Relaxed structures from a DFT study of interstitial Pt in BiSbTe3 (P2/m)

They can include metastable forms and reference structures, such as a clean host or a free molecule. Learned potentials proposed many of the starting structures, and made any amorphous part.

A periodic cell (Bi10PtSb10Te30, charge +3, atomic moments summing to 0.7 μB), relaxed in r2SCAN+rVV10:
51
Lattice="-7.5259 8.6777 0.0044 5.0161 4.3389 10.3884 2.5098 8.6777 -10.3928" pbc="T T T"
Te 2.442 8.612 -10.242
Sb 1.305 10.909 -8.341
Bi -2.583 13.008 -8.317
Te 0.055 13.046 -6.659
Te 0.128 8.739 -6.616
Te 3.739 10.858 -6.573
Te -3.788 15.224 -6.55
Te -1.196 6.471 -3.794
Te 2.429 8.627 -3.674
Te -1.157 10.809 -3.738
Te -4.946 13.016 -3.651
Te 2.444 13.236 -3.718
Te -1.168 15.216 -3.712
Bi -2.486 8.56 -2.067
Bi 4.932 13.081 -2.067
Sb 1.265 6.43 -1.989
Bi -2.354 13.018 -2.006
Bi -2.497 17.371 -2.005
Sb 1.211 10.628 -1.919
Sb -6.024 10.918 -1.932
Sb 1.206 15.247 -1.84
Te 0.093 8.695 -0.068
Te 0.017 4.314 0.024
Te -3.727 6.457 -0.014
Te -3.747 10.816 -0.006
Te 3.797 10.872 0.028
Te -3.725 15.171 0.008
Te -0.018 17.378 0.032
Te 0.053 13.011 0.069
Te 3.757 15.207 0.069
Bi 2.489 4.321 2.043
Sb -1.382 6.443 1.998
Bi 2.582 8.727 2
Sb -1.228 15.086 2.003
Bi -5.009 8.693 2.06
Sb -1.135 10.839 2.115
Sb 6.362 11.051 2.089
Bi 2.554 13.045 2.073
Te 1.192 6.56 3.697
Te -2.404 8.643 3.708
Te -2.383 12.915 3.709
Te 5.074 8.553 3.823
Te 1.253 10.82 3.82
Te 1.216 15.163 3.802
Te 4.375 6.771 6.078
Pt 1.892 6.342 6.271
Te -3.708 10.893 6.629
Te -0.137 8.672 6.747
Te -0.042 13.027 6.723
Bi 2.513 8.509 8.209
Sb -1.331 10.857 8.398

A periodic cell (Bi10PtSb10Te30, charge +4), relaxed in r2SCAN+rVV10 with forces of up to 0.15 eV/Å left:
51
Lattice="-7.5259 8.6777 0.0044 5.0161 4.3389 10.3884 2.5098 8.6777 -10.3928" pbc="T T T"
Sb 1.309 10.946 -8.324
Bi -2.598 13.032 -8.309
Te 0.075 13.052 -6.676
Te 0.13 8.746 -6.631
Te 3.755 10.868 -6.579
Te -3.786 15.242 -6.563
Te -1.184 6.472 -3.797
Te -1.159 10.823 -3.775
Te 2.435 8.653 -3.688
Te -4.948 13.051 -3.685
Te 2.449 13.269 -3.719
Te -1.151 15.234 -3.716
Bi -2.486 8.574 -2.109
Bi 4.934 13.128 -2.084
Sb 1.264 6.467 -1.984
Sb -6.036 10.94 -2.01
Bi -2.368 13.015 -2.044
Bi -2.502 17.393 -2.022
Sb 1.209 10.662 -1.948
Sb 1.169 15.238 -1.794
Te 0.063 8.719 -0.097
Te -3.771 10.823 -0.069
Te 0.036 4.312 0.006
Te -3.724 6.468 -0.025
Te 3.796 10.899 0
Te -3.72 15.197 0.001
Te -0.023 17.373 0.037
Te 0.035 13.017 0.076
Te 3.755 15.19 0.072
Te -0.033 21.584 0.081
Bi 2.509 4.301 1.988
Sb -1.358 6.478 1.986
Bi -5.011 8.708 2.047
Bi 2.555 8.719 1.968
Sb -1.24 15.117 2.009
Sb 6.34 11.059 2.07
Bi 2.527 13.047 2.086
Sb -1.141 10.861 2.183
Te 1.199 6.527 3.655
Te -2.406 8.641 3.717
Te -2.414 12.935 3.738
Te 5.046 8.596 3.81
Te 1.242 10.799 3.846
Te 1.21 15.175 3.809
Te 4.323 6.72 6.009
Pt 1.808 6.497 6.286
Te -3.701 10.914 6.623
Te -0.103 8.582 6.741
Te -0.054 13.022 6.681
Bi 2.504 8.563 8.279
Sb -1.344 10.924 8.393

A periodic cell (Bi10PtSb10Te30, charge +3, atomic moments summing to 0.7 μB), relaxed in r2SCAN+rVV10 with forces of up to 0.11 eV/Å left:
51
Lattice="-7.5259 8.6777 0.0044 5.0161 4.3389 10.3884 2.5098 8.6777 -10.3928" pbc="T T T"
Sb 1.317 10.924 -8.326
Bi -2.586 13.015 -8.317
Te 0.085 13.042 -6.672
Te 0.129 8.743 -6.619
Te 3.759 10.865 -6.575
Te -3.789 15.218 -6.552
Te -1.187 6.461 -3.792
Te 2.44 8.636 -3.681
Te -1.152 10.806 -3.745
Te -4.956 13.013 -3.671
Te 2.442 13.242 -3.703
Te -1.169 15.214 -3.703
Bi -2.484 8.562 -2.079
Bi 4.918 13.11 -2.062
Sb 1.267 6.44 -1.994
Sb -6.055 10.923 -1.961
Bi -2.371 13.011 -2.007
Bi -2.499 17.383 -2.004
Sb 1.209 10.64 -1.934
Sb 1.179 15.239 -1.814
Te 0.096 8.688 -0.079
Te 0.041 4.306 0.015
Te -3.722 6.47 0
Te -3.753 10.799 -0.019
Te 3.809 10.886 0.015
Te -3.712 15.173 0.008
Te -0.016 17.382 0.044
Te 7.486 12.913 0.098
Te 0.042 12.997 0.079
Te 3.76 15.203 0.083
Bi 2.52 4.304 2.01
Sb -1.353 6.464 1.989
Bi 2.578 8.72 2.004
Sb -1.228 15.095 2.021
Bi -5.002 8.687 2.063
Sb -1.14 10.83 2.096
Sb 6.345 11.033 2.093
Bi 2.542 13.036 2.079
Te 1.214 6.528 3.675
Te -2.401 8.624 3.709
Te -2.373 12.903 3.707
Te 5.073 8.566 3.825
Te 1.244 10.803 3.819
Te 1.229 15.165 3.81
Te 4.322 6.704 6.055
Pt 1.811 6.481 6.307
Te -3.701 10.904 6.649
Te -0.111 8.598 6.748
Te -0.047 13.023 6.718
Bi 2.504 8.54 8.269
Sb -1.342 10.901 8.437

A periodic cell (Bi10PtSb10Te30, charge +1, atomic moments summing to 0.7 μB), relaxed in r2SCAN+rVV10 with forces of up to 0.18 eV/Å left:
51
Lattice="-7.5259 8.6777 0.0044 5.0161 4.3389 10.3884 2.5098 8.6777 -10.3928" pbc="T T T"
Sb 1.307 10.833 -8.412
Bi -2.501 13.03 -8.366
Te 0.154 8.734 -6.681
Te 0.145 13.052 -6.731
Te -3.731 15.196 -6.637
Te -1.346 10.866 -3.926
Te 2.517 13.124 -3.871
Te -1.233 15.186 -3.856
Te -1.187 6.491 -3.774
Te 2.512 8.643 -3.786
Te -5.08 13.054 -3.705
Sb 1.04 10.556 -2.177
Bi 5.138 12.996 -2.202
Sb 1.258 15.156 -2.181
Bi -2.546 8.642 -2.084
Bi -2.489 13.036 -2.063
Bi -2.444 17.343 -2.065
Sb 1.27 6.447 -2.009
Sb -6.255 10.854 -1.983
Pt 2.243 12.622 -1.178
Te 0.048 4.372 -0.052
Te 3.754 15.089 -0.063
Te -3.71 6.505 -0.028
Te -7.47 8.718 -0.016
Te 0.035 8.723 -0.027
Te -3.698 10.853 -0.021
Te -3.705 15.207 -0.008
Te 0.024 17.402 0.031
Te 3.891 10.836 0.052
Te -0.078 13.114 0.108
Bi 2.535 4.37 1.991
Sb -1.203 6.533 2.018
Bi -4.976 8.698 1.982
Bi 2.535 8.74 2.029
Sb -1.206 10.87 1.994
Sb 6.379 10.894 1.955
Bi 2.519 13.054 2.128
Sb -1.226 15.289 2.06
Te 1.249 2.181 3.709
Te -2.388 8.657 3.684
Te 5.13 8.78 3.695
Te -2.394 13.034 3.68
Te 1.261 6.505 3.752
Te 1.243 10.851 3.788
Te 1.26 15.255 3.843
Te 3.918 6.555 6.549
Te -3.642 10.786 6.546
Te -0.024 8.776 6.617
Te -0.097 13.035 6.671
Bi 2.541 8.629 8.301
Sb -1.228 10.815 8.365

A periodic cell (Bi10PtSb10Te30, charge +1, atomic moments summing to 0.7 μB), relaxed in r2SCAN+rVV10:
51
Lattice="-7.5259 8.6777 0.0044 5.0161 4.3389 10.3884 2.5098 8.6777 -10.3928" pbc="T T T"
Sb 1.17 10.91 -8.309
Bi -2.517 13.058 -8.294
Te 0.067 8.738 -6.639
Te 0.06 13.049 -6.648
Te -3.778 15.25 -6.592
Pt 3.429 11.085 -4.027
Te 2.358 13.454 -3.882
Te -1.205 10.884 -3.808
Te -1.187 6.536 -3.711
Te 2.473 8.57 -3.743
Te -1.168 15.251 -3.677
Te -5.125 13.051 -3.645
Sb 1.39 10.909 -2.269
Bi 4.935 13.004 -2.118
Bi -2.428 8.73 -1.999
Sb -6.293 10.816 -1.982
Bi -2.491 13.02 -2.041
Bi -2.509 17.385 -2.012
Sb 1.183 6.388 -1.834
Sb 1.183 15.351 -1.759
Te -0.048 0.061 -0.006
Te 0.013 4.372 0.01
Te -3.745 6.548 0.024
Te 3.778 6.538 0.013
Te -3.755 10.893 0.026
Te 3.776 10.92 0.048
Te 3.766 15.244 0.041
Te -0.015 17.431 0.031
Te 0.009 8.715 0.058
Te -0.012 13.105 0.071
Bi 2.559 4.459 2.036
Sb -1.209 6.627 1.972
Bi -5.023 8.675 1.974
Sb -1.25 10.875 2.021
Sb -1.206 15.205 2.01
Bi 2.54 8.772 2.07
Sb 6.247 10.948 2.091
Bi 2.439 13.053 2.053
Te 1.202 2.231 3.7
Te -2.432 8.709 3.689
Te 5.114 8.758 3.741
Te -2.397 13.043 3.721
Te 1.25 6.594 3.781
Te 1.205 10.878 3.81
Te 1.178 15.229 3.805
Te 3.824 6.526 6.607
Te -3.727 10.85 6.608
Te -0.059 13.05 6.732
Te -0.13 8.768 6.777
Bi 2.502 8.655 8.317
Sb -1.239 10.942 8.479

A periodic cell (Bi10PtSb10Te30), relaxed in r2SCAN+rVV10 with forces of up to 0.11 eV/Å left:
51
Lattice="-7.5259 8.6777 0.0044 5.0161 4.3389 10.3884 2.5098 8.6777 -10.3928" pbc="T T T"
Te 2.503 8.686 -10.372
Sb 1.317 10.938 -8.378
Bi -2.488 13.043 -8.329
Te 0.125 13.046 -6.674
Te 0.12 8.634 -6.58
Te -3.786 15.209 -6.604
Pt 0.654 7.483 -4.102
Te -1.693 6.439 -4.028
Te 2.648 9.093 -3.871
Te -1.169 10.846 -3.757
Te -1.187 15.201 -3.75
Te -5.059 12.955 -3.667
Te 2.423 13.097 -3.662
Bi -2.509 8.639 -2.077
Sb -6.264 10.791 -1.977
Sb 1.282 10.89 -1.992
Bi -2.445 12.983 -2.047
Bi 5.053 13.01 -2.028
Sb 1.248 15.207 -1.955
Bi -2.435 17.368 -2.005
Sb 1.313 6.327 -1.93
Te -3.792 10.833 -0.055
Te -0.038 4.298 0.042
Te -3.745 6.513 0.013
Te 0.011 8.68 -0.018
Te 3.789 10.872 0.013
Te 0.013 13.05 0.05
Te -3.695 15.223 -0.033
Te 3.778 15.174 0.035
Te 0.021 17.393 0.031
Sb -1.252 10.831 1.897
Bi 2.546 4.391 1.996
Sb -1.221 6.568 1.996
Bi -5.009 8.695 2.01
Bi 2.51 8.705 2.009
Sb 6.301 10.859 2.046
Sb -1.24 15.188 2.001
Bi 2.484 13.031 2.069
Te 1.298 2.259 3.71
Te 1.236 6.523 3.747
Te -2.413 8.692 3.676
Te 5.122 8.679 3.718
Te 1.087 10.828 3.691
Te -2.412 13.01 3.661
Te 1.221 15.197 3.783
Te 3.814 6.508 6.622
Te -3.674 10.867 6.64
Te -0.12 8.679 6.733
Te -0.112 13.034 6.713
Bi 2.499 8.61 8.369
Sb -1.269 10.852 8.454

A periodic cell (Bi10PtSb10Te30, charge +1, atomic moments summing to 0.7 μB), relaxed in r2SCAN+rVV10:
51
Lattice="-7.5259 8.6777 0.0044 5.0161 4.3389 10.3884 2.5098 8.6777 -10.3928" pbc="T T T"
Sb 1.323 10.861 -8.366
Bi -2.524 13.006 -8.356
Te 0.134 8.689 -6.663
Te 0.083 13.04 -6.683
Te 3.769 10.856 -6.591
Te -3.785 15.193 -6.587
Te -1.181 6.475 -3.805
Te 2.431 8.677 -3.668
Te -1.154 10.821 -3.738
Te 2.34 13.096 -3.713
Te -1.193 15.197 -3.718
Te -5.025 13 -3.65
Bi 5.039 13.124 -2.202
Bi -2.467 8.589 -2.063
Sb 1.271 6.444 -2.001
Bi -2.437 12.999 -2.024
Bi -2.489 17.378 -2.017
Sb 1.222 10.706 -1.886
Sb 1.191 15.179 -1.9
Sb -6.115 10.86 -1.771
Te 0.025 0.038 0.037
Te 0.034 4.349 0.033
Te -3.722 6.493 0.007
Te 0.073 8.679 -0.018
Te -3.68 10.819 0.033
Te 3.814 10.888 0.002
Te -3.72 15.187 0.009
Te 3.796 15.184 0.041
Te 0.007 17.378 0.02
Te 0.031 13.015 0.055
Bi 2.539 4.314 2.027
Sb -1.305 6.483 2.013
Bi -5.018 8.66 2.027
Bi 2.608 8.765 1.979
Sb -1.209 15.164 2.013
Sb -1.151 10.834 2.095
Sb 6.327 10.882 2.059
Bi 2.543 13.049 2.054
Te 1.244 6.539 3.683
Te -2.397 8.647 3.706
Te 5.159 8.694 3.697
Te -2.357 12.977 3.709
Te 1.27 10.837 3.819
Te 1.247 15.188 3.798
Pt 1.571 6.466 6.351
Te 4.173 6.512 6.481
Te -3.67 10.845 6.622
Te -0.16 8.664 6.704
Te -0.055 13.051 6.778
Bi 2.525 8.536 8.214
Sb -1.286 10.873 8.472

A periodic cell (Bi20PtSb20Te60, charge +2), relaxed in r2SCAN+rVV10:
101
Lattice="10.0357 4.3389 -10.3972 -2.5098 13.0166 10.3928 12.5419 4.3389 10.384" pbc="T T T"
Te 10.013 4.35 -10.336
Te 7.566 4.368 -6.653
Te 11.256 6.494 -6.612
Te 9.942 4.314 -3.655
Te 6.337 6.48 -3.71
Te 13.857 6.52 -3.74
Te 9.948 8.819 -3.728
Bi 12.482 8.705 -2.071
Bi 4.979 4.317 -2.049
Sb 16.281 6.506 -1.974
Sb 8.701 10.816 -1.932
Sb 8.691 6.335 -1.825
Te 11.298 15.112 -0.05
Te 3.761 2.156 0.009
Te 7.53 4.353 -0.028
Te 3.763 6.491 0.023
Te 7.508 8.684 0.017
Te 15.051 8.7 -0.005
Te 11.262 10.852 0.024
Te 15.019 13 -0.016
Te 11.258 6.461 0.078
Te 7.463 12.991 0.108
Bi 2.541 4.308 2.03
Sb 6.294 6.451 2.045
Sb 13.795 6.489 2.026
Bi 2.493 8.706 2.036
Bi 10.008 8.665 2.024
Sb 13.779 10.817 2.007
Sb 6.356 10.999 1.999
Bi 17.477 12.995 2.05
Sb 13.823 15.125 1.973
Bi 10.026 17.293 1.995
Bi 10.042 4.336 2.055
Bi 17.501 8.659 2.055
Sb 21.407 10.841 2.095
Bi 10.051 13.025 2.059
Sb 6.256 15.241 2.055
Te 5.12 4.295 3.717
Te 1.167 6.513 3.701
Te 12.586 8.675 3.701
Te 5.076 13.049 3.714
Te 12.617 13.023 3.709
Te 20.078 13.031 3.694
Te 12.592 17.314 3.711
Te 8.714 6.499 3.786
Te 16.226 6.496 3.772
Te 5.029 8.606 3.79
Te 16.202 10.834 3.78
Te 8.714 10.875 3.768
Te 8.715 15.21 3.779
Te 16.211 15.171 3.761
Pt 2.013 6.049 6.151
Te 4.356 6.923 6.202
Te 11.368 6.505 6.644
Te 3.799 10.864 6.643
Te 11.377 10.864 6.635
Te 3.805 15.155 6.632
Te 14.949 8.646 6.701
Te -0.15 8.689 6.71
Te 7.454 12.981 6.687
Te 14.973 13.011 6.712
Te 11.336 15.187 6.653
Te 18.847 15.181 6.664
Te 14.967 17.351 6.714
Te 7.498 4.333 6.758
Te 7.549 8.681 6.759
Bi 2.497 8.53 8.191
Bi 10.095 4.3 8.348
Sb -1.248 10.882 8.335
Sb 13.772 6.523 8.445
Bi 10.13 8.705 8.36
Sb 6.199 10.809 8.381
Sb 13.8 10.856 8.412
Bi 2.516 13.01 8.391
Bi 10.039 13.022 8.363
Bi 17.554 13.004 8.369
Sb 6.261 15.108 8.352
Sb 13.777 15.183 8.421
Bi 10.036 17.355 8.367
Bi 17.522 17.356 8.365
Sb 6.499 6.492 8.573
Te 8.783 6.503 10.384
Te 12.562 8.674 10.428
Te 8.767 10.837 10.426
Te 5.007 13.004 10.39
Te 12.539 13.015 10.4
Te 8.764 15.172 10.399
Te 16.289 15.199 10.381
Te 12.53 17.355 10.408
Te 16.3 19.538 10.413
Sb 11.122 10.823 12.332
Bi 7.479 13.02 12.443
Sb 11.286 15.171 12.371
Bi 15.032 17.353 12.412
Sb 3.771 15.067 12.506
Te 10.06 13.012 14.073
Te 13.713 15.184 14.149
Te 10.097 17.353 14.098
Te 6.183 15.151 14.208
Te 8.837 15.165 17.005
Te 12.462 17.346 17.098

A periodic cell (Bi20PtSb20Te60), relaxed in r2SCAN+rVV10:
101
Lattice="10.0357 4.3389 -10.3972 -2.5098 13.0166 10.3928 12.5419 4.3389 10.384" pbc="T T T"
Te 7.58 4.316 -6.672
Te 11.224 6.502 -6.628
Te 6.347 6.481 -3.753
Te 13.878 6.526 -3.767
Te 9.962 4.325 -3.702
Te 9.973 8.664 -3.683
Bi 5.063 4.287 -2.028
Sb 8.776 6.493 -1.991
Sb 16.29 6.533 -1.984
Bi 12.558 8.669 -2.018
Sb 8.793 10.836 -1.978
Te 3.762 2.145 0.01
Te 7.532 4.338 0.013
Te 3.823 6.493 0.013
Te 11.29 6.507 0.001
Te 7.537 8.66 0.004
Te 15.044 8.678 0.02
Te 11.301 10.842 0.031
Te 18.81 10.817 0.01
Te 7.539 13.004 0.026
Te 15.046 13.007 0.011
Te 11.287 15.165 0.021
Te 7.521 17.325 0.023
Sb 6.238 10.829 1.941
Bi 2.501 4.315 2.043
Bi 10.046 4.325 2.023
Sb 6.291 6.501 2
Sb 13.807 6.475 1.992
Bi 10.036 8.64 2.035
Bi 2.475 8.662 2.003
Sb 13.821 10.81 2.042
Sb 21.328 10.836 2.001
Bi 17.566 13.012 2.011
Sb 6.266 15.175 2.019
Sb 13.849 15.227 1.986
Bi 10.024 17.332 2.043
Bi 17.542 8.664 2.059
Bi 9.996 12.989 2.061
Te 5.079 4.343 3.702
Te 1.183 6.503 3.742
Te 5.065 8.672 3.669
Te 12.609 8.66 3.71
Te 8.585 10.818 3.693
Te 5.06 12.988 3.677
Te 20.142 13.019 3.676
Te 16.309 15.267 3.679
Te 12.625 17.367 3.695
Te 8.737 6.487 3.771
Te 16.23 6.484 3.755
Te 16.256 10.857 3.779
Te 12.63 12.961 3.773
Te 8.695 15.176 3.775
Te 10.844 10.762 6.344
Pt 13.148 11.895 6.33
Te 15.231 13.402 6.48
Te 3.827 6.495 6.647
Te 11.368 6.466 6.632
Te 3.82 10.815 6.64
Te 3.833 15.144 6.633
Te 11.338 15.192 6.581
Te 7.463 4.335 6.708
Te 7.435 8.637 6.718
Te 15.007 8.583 6.726
Te -0.064 8.657 6.714
Te 7.405 13.026 6.714
Te 18.913 15.177 6.657
Te 14.991 17.412 6.709
Bi 10.027 12.989 8.27
Sb 13.813 15.223 8.339
Bi 10.07 17.342 8.322
Bi 10.056 4.315 8.362
Sb 13.804 6.437 8.4
Sb 6.242 6.487 8.417
Bi 10.033 8.613 8.369
Bi 2.52 8.659 8.38
Sb -1.258 10.824 8.418
Sb 6.247 10.814 8.409
Bi 2.52 12.985 8.366
Bi 17.618 12.994 8.383
Sb 6.27 15.199 8.389
Bi 17.577 17.354 8.367
Sb 13.863 10.706 8.458
Te 8.805 15.204 10.329
Te 16.243 15.177 10.332
Te 12.517 8.614 10.387
Te 8.789 10.84 10.359
Te 4.999 12.993 10.42
Te 12.544 12.986 10.351
Te 12.529 17.367 10.378
Te 16.3 19.518 10.398
Sb 11.327 15.15 12.331
Sb 11.31 10.86 12.357
Bi 7.557 13.041 12.352
Sb 3.783 15.193 12.404
Bi 15.027 17.34 12.403
Te 10.114 13.013 14.05
Te 6.223 15.181 14.13
Te 13.72 15.164 14.121
Te 10.118 17.322 14.062
Te 8.859 15.165 17.032
Te 12.481 17.303 17.089

A periodic cell (Bi10PtSb10Te30, charge +2), relaxed in r2SCAN+rVV10:
51
Lattice="-7.5259 8.6777 0.0044 5.0161 4.3389 10.3884 2.5098 8.6777 -10.3928" pbc="T T T"
Te 2.519 8.696 -10.352
Sb 1.252 10.836 -8.322
Bi -2.522 13.069 -8.313
Te 0.065 8.646 -6.684
Te 0.105 13.015 -6.684
Te 3.737 10.881 -6.608
Te -3.798 15.208 -6.63
Te -1.223 6.471 -3.792
Te -1.223 10.823 -3.768
Te -1.201 15.146 -3.809
Te 2.445 8.708 -3.72
Te -5.123 13.015 -3.717
Te 2.439 13.021 -3.704
Sb 1.256 6.514 -2.076
Bi -2.475 8.605 -2.059
Bi -2.503 12.957 -2.091
Sb 1.224 15.137 -2.058
Bi -2.465 17.269 -2.054
Sb -6.378 10.844 -2.022
Sb 1.274 10.838 -1.992
Bi 5.017 13.069 -2.007
Te -0.007 8.662 -0.052
Te 0.003 4.339 -0.005
Te -3.756 6.522 0.038
Te 3.75 6.585 -0.013
Te -3.767 10.83 -0.04
Te 3.763 10.846 -0.009
Te -0.011 13.038 -0.029
Te 3.779 15.102 -0.006
Te 0.006 17.33 0.018
Sb -1.246 10.893 1.746
Bi 2.492 4.312 1.967
Sb -1.144 6.507 2.025
Bi 2.503 8.622 1.982
Bi -5.058 8.745 2.048
Sb 6.248 10.852 1.977
Bi 2.458 13.095 2.036
Sb -1.226 15.23 2.051
Te -2.423 12.955 3.615
Te 1.243 6.473 3.743
Te 5.082 8.672 3.682
Te -2.352 8.78 3.702
Te 1.073 10.866 3.781
Te 1.198 15.218 3.8
Pt -1.253 10.84 5.192
Te 3.78 6.542 6.64
Te -3.576 10.822 6.602
Te -0.16 12.911 6.681
Te -0.089 8.736 6.77
Bi 2.523 8.701 8.412
Sb -1.266 10.797 8.646

A periodic cell (Bi10PtSb10Te30, charge +2), relaxed in r2SCAN+rVV10 with forces of up to 0.14 eV/Å left:
51
Lattice="-7.5259 8.6777 0.0044 5.0161 4.3389 10.3884 2.5098 8.6777 -10.3928" pbc="T T T"
Sb 1.232 10.891 -8.404
Bi -2.516 13.095 -8.322
Te 0.109 8.649 -6.709
Te 3.633 10.909 -6.583
Te 0.037 12.919 -6.636
Te -3.915 15.147 -6.577
Te -1.25 6.433 -3.928
Te -1.202 10.854 -3.856
Te -1.238 15.212 -3.811
Te 2.434 8.671 -3.714
Te -5.099 12.917 -3.744
Te 2.422 13.044 -3.744
Bi -2.485 8.647 -2.216
Sb 1.274 6.411 -2.103
Bi -2.516 12.94 -2.094
Sb 1.222 15.153 -2.089
Sb -6.348 10.811 -1.972
Sb 1.234 10.818 -2.033
Bi 4.982 13.012 -2.011
Bi -2.496 17.327 -2.014
Te 0.121 8.585 -0.174
Te 0.005 4.291 -0.069
Te -3.843 10.849 -0.096
Te 3.718 6.481 -0.043
Te 3.72 10.843 -0.015
Te -0.05 12.921 0.039
Te 7.491 12.987 -0.021
Te 3.711 15.197 -0.003
Te -0.019 17.305 0.039
Te -3.63 6.683 0.078
Pt -2.183 9.059 1.141
Sb 6.256 10.83 1.946
Bi 2.46 4.33 2.027
Bi 2.509 8.634 2.014
Bi 2.58 13.068 2.026
Sb -1.231 15.256 1.969
Sb -1.007 11.131 2.147
Sb -1.205 6.531 2.203
Bi -5.159 8.693 2.185
Te 5.097 8.634 3.666
Te -2.476 12.997 3.745
Te 1.227 15.22 3.728
Te 1.303 6.497 3.842
Te -2.506 8.572 3.836
Te 1.328 10.814 3.875
Te 3.775 6.495 6.603
Te -0.132 12.971 6.64
Te -0.134 8.617 6.704
Te -3.719 10.85 6.669
Bi 2.553 8.684 8.301
Sb -1.292 10.897 8.364

A periodic cell (Bi10PtSb10Te30), relaxed in r2SCAN+rVV10 with forces of up to 0.11 eV/Å left:
51
Lattice="-7.5259 8.6777 0.0044 5.0161 4.3389 10.3884 2.5098 8.6777 -10.3928" pbc="T T T"
Sb 1.27 10.898 -8.44
Bi -2.487 13.002 -8.414
Te -0.1 8.886 -6.699
Te 0.13 13.03 -6.747
Te 3.736 10.82 -6.624
Te -3.201 15.148 -6.32
Pt 2.156 7.789 -6.067
Te -1.184 6.524 -3.775
Te -1.277 10.877 -3.804
Te -5.139 13.03 -3.734
Te 2.427 13.061 -3.719
Te -1.072 15.186 -3.7
Te 2.462 8.654 -3.597
Bi -2.488 8.695 -2.061
Bi -2.582 12.984 -2.095
Bi 5.036 12.981 -2.082
Sb 1.222 6.441 -1.981
Sb -6.316 10.78 -1.999
Sb 1.234 10.963 -1.986
Bi -2.424 17.332 -1.989
Sb 1.285 15.248 -1.921
Te 3.676 10.856 -0.109
Te -0.015 13.067 -0.074
Te 0.016 4.345 0.009
Te -3.751 6.514 -0.019
Te -0.001 8.704 -0.037
Te -3.752 10.857 -0.004
Te -3.752 15.2 0.001
Te 3.82 15.199 0.012
Te 0.04 17.375 -0.008
Sb -1.203 6.542 1.938
Bi 2.32 13.007 1.871
Bi 2.485 8.693 1.976
Sb -1.252 10.867 1.96
Sb -1.293 15.27 2.042
Bi 2.492 4.345 2.062
Bi -4.978 8.671 2.068
Sb 6.209 11.011 2.179
Te -2.342 8.734 3.65
Te 5.07 8.684 3.709
Te 1.208 10.873 3.718
Te -2.413 13.012 3.69
Te 1.192 15.185 3.712
Te 1.218 6.531 3.753
Te 3.803 6.506 6.605
Te -3.711 10.835 6.61
Te -0.067 8.721 6.696
Te -0.103 13.032 6.685
Bi 2.517 8.678 8.34
Sb -1.269 10.858 8.409
Te -2.503 13.018 10.38

A periodic cell (Bi20PtSb20Te60), relaxed in r2SCAN+rVV10:
101
Lattice="10.0357 4.3389 -10.3972 -2.5098 13.0166 10.3928 12.5419 4.3389 10.384" pbc="T T T"
Te 7.586 4.32 -6.701
Te 11.21 6.464 -6.684
Te 6.343 6.524 -3.754
Te 9.97 4.343 -3.674
Te 13.835 6.542 -3.729
Te 9.979 8.704 -3.678
Bi 5.031 4.335 -2.041
Sb 8.781 6.506 -2.006
Sb 16.229 6.597 -1.97
Bi 12.533 8.686 -2.008
Sb 8.821 10.852 -1.916
Te 3.748 2.171 -0.015
Te 7.527 4.355 -0.008
Te 3.768 6.505 -0.006
Te 11.293 6.514 -0.001
Te 7.549 8.684 0.018
Te 15.067 8.681 -0.018
Te 22.514 8.665 -0.045
Te 18.818 10.818 -0.02
Te 7.536 13.017 0.005
Te 11.352 10.854 0.061
Bi 9.834 17.315 1.847
Bi 17.537 12.948 1.948
Bi 2.474 4.327 2.024
Sb 6.28 6.513 1.999
Sb 13.808 6.494 1.995
Bi 2.501 8.672 2.013
Bi 10.038 8.665 2.043
Bi 17.547 8.656 2.029
Sb 6.283 10.828 1.985
Sb 21.307 10.848 1.983
Sb 13.787 10.86 2.026
Bi 10.023 12.997 2.045
Sb 6.239 15.154 2.009
Bi 10.007 4.311 2.052
Sb 13.711 15.286 2.153
Te 20.119 12.99 3.646
Te 5.071 4.348 3.67
Te 1.185 6.493 3.747
Te 16.243 6.48 3.748
Te 5.079 8.665 3.688
Te 12.628 8.654 3.701
Te 5.069 12.989 3.692
Te 12.588 12.988 3.718
Te 8.696 15.183 3.73
Te 12.409 17.531 3.708
Te 8.71 6.495 3.762
Te 8.708 10.835 3.755
Te 16.267 10.829 3.752
Te 16.846 15.093 4.058
Pt 14.634 16.328 4.321
Te 3.83 6.517 6.64
Te 11.334 6.517 6.609
Te 11.35 10.849 6.641
Te 3.828 10.859 6.64
Te 3.836 15.187 6.644
Te 11.356 15.199 6.643
Te 7.401 4.361 6.653
Te -0.059 8.687 6.712
Te 7.454 8.715 6.712
Te 14.987 8.687 6.687
Te 7.453 13.037 6.711
Te 15.005 13.023 6.707
Te 19.018 15.181 6.717
Te 14.999 17.33 6.76
Bi 9.958 4.301 8.228
Bi 2.515 8.675 8.336
Sb 13.774 6.504 8.353
Sb 6.223 6.585 8.427
Bi 10.034 8.677 8.365
Sb -1.232 10.849 8.398
Sb 13.787 10.85 8.388
Sb 6.248 10.871 8.42
Bi 2.527 13.017 8.379
Bi 10.033 13.02 8.357
Bi 17.586 13.009 8.382
Sb 6.243 15.172 8.431
Sb 13.778 15.161 8.406
Bi 10.028 17.341 8.386
Bi 17.644 17.37 8.36
Te 1.162 10.831 10.307
Te 5.001 8.683 10.387
Te 12.535 8.67 10.388
Te 8.777 10.846 10.386
Te 5.006 13.009 10.412
Te 12.538 12.999 10.393
Te 8.775 15.174 10.398
Te 16.309 15.18 10.385
Te 12.556 17.374 10.372
Te 16.312 19.527 10.371
Sb 11.31 10.827 12.362
Sb 3.756 15.217 12.364
Sb 11.319 15.198 12.364
Bi 15.038 17.343 12.397
Bi 7.565 12.97 12.493
Te 10.162 13.041 14.057
Te 6.189 15.162 14.142
Te 13.738 15.174 14.129
Te 10.1 17.34 14.073
Te 8.797 15.173 16.959
Te 12.479 17.364 17.078
